First-principles data

## francium rubidium iodide (FrRb₂I₃) (space group No. 164)
r2SCAN+rVV10 results
computed minimum direct energy gap: 4.22 eV
computed band gap including spin-orbit coupling: 3.90 eV
computed SOC-corrected minimum direct gap: 3.90 eV